Computed values

With r2SCAN meta-GGA, we obtain for FrTl2Cl3 [I4/mmm] a unit cell dimension a of 4.770 Å and a length of lattice vector c of 19.94 Å.